First-principles data

- P_Si at the a-Ti0.33(Si,Ge)0.67/Si0.5Ge0.5 contact (sample 2, plane 1, site 1, neighbours: 2 Ge, 2 Si): HSE06 + spin-orbit coupling segregation energy from the bulk -1.07 eV, shift of the electron barrier -0.253 eV
- wide sample 3 of an amorphous Ti0.50(Si,Ge)0.50 contact to Si0.5Ge0.5 with S inserted in a void within the film (site 1, next to 1 Ti, 3 Ge and 3 Si): r2SCAN (VASP, relaxed) segregation energy from the bulk -2.20 eV, shift of the electron barrier -0.034 eV, volume added by the dopant 10.4 Å³